DFT results

[PBEsol+U] Cu2In2TeSeS2 in P1 (remark: doubtful: it includes the strain energy of another functional's geometry): CuInSeS–CuInTeS mixing energy (P1 endmembers as reference) = 4.283 meV atom⁻¹